crystal, system, theory, remark, "log₁₀(r(TiN(100))/r(SiO₂)), T = 150 °C"
bare (100) face of TiN vs. amorphous SiO₂ with 4.1 OH per nm², "initial uptake of tricarbonyl(trimethylenemethane)ruthenium after the inhibitor methanethiol (100 Pa; a layer with a one-molecule gap in each cell wherever it stays), precursor partial pressure 10 Pa", transition-state theory on r2SCAN+rVV10 (no better than guessing on published processes), "this method missed its lab check on sticking probabilities; first steps on ideal surfaces, not a film's selectivity; one patch of a glass that a learned potential made; the reference surface relaxed to a lower form; the slab has a lower form; this approach missed its lab check on selectivity; uptake on TiN(100) is rough", -16.8